First-principles data

YSeO in Cmce by PBEsol (remark: without LO-TO splitting) → top zone-centre optical mode 534 cm⁻¹
BaPtGaSn2 in Imm2 by PBEsol (remark: without LO-TO splitting) → top zone-centre optical mode 192 cm⁻¹
Sr2NiCuSb2 in P-6m2 by MACE-MPA-0 (machine-learned potential) (remark: without LO-TO splitting) → top zone-centre optical mode 175 cm⁻¹
K2PbSnBi2 in P3m1 by r²SCAN (remark: without LO-TO splitting) → top zone-centre optical mode 148 cm⁻¹
Ni5Al in Cmmm, -4.5% uniaxial strain along [001], other dimensions held by PBEsol (remark: without LO-TO splitting) → top zone-centre optical mode 381 cm⁻¹
ZnHg4Se5 in I-4 by MACE-MPA-0 (machine-learned potential) (remark: without LO-TO splitting) → top zone-centre optical mode 180 cm⁻¹
monoclinic Cu2GeS3 in Cc, +1.5% biaxial strain in the (001) plane by PBEsol (remark: without LO-TO splitting) → top zone-centre optical mode 374 cm⁻¹
V3Mo5 in P4/mmm, at 8 GPa by r²SCAN (remark: without LO-TO splitting) → top zone-centre optical mode 324 cm⁻¹
WRu2Cu in Ama2 by PBEsol (remark: without LO-TO splitting) → top zone-centre optical mode 271 cm⁻¹
VOs in Pm-3m by LDA (remark: without LO-TO splitting) → top zone-centre optical mode 116 cm⁻¹
RbNa2Sc3Se6 in Cm by r²SCAN (remark: without LO-TO splitting) → top zone-centre optical mode 289 cm⁻¹
Sc2RuIn in P4/mmm, at 6 GPa by PBEsol (remark: without LO-TO splitting) → top zone-centre optical mode 313 cm⁻¹
rhombohedral perovskite LaGaO3, +3.6% biaxial strain in the (0001) plane by AM05 (remark: without LO-TO splitting) → top zone-centre optical mode 620 cm⁻¹
Mg2Al2S3Te2 in P-3m1 by HSE06+D3 (remark: without LO-TO splitting) → top zone-centre optical mode 575 cm⁻¹
TiZr2V in F-43m by PBEsol (remark: without LO-TO splitting) → top zone-centre optical mode 207 cm⁻¹
Ag2LaYSe4 in P2/m by PBEsol (remark: without LO-TO splitting) → top zone-centre optical mode 185 cm⁻¹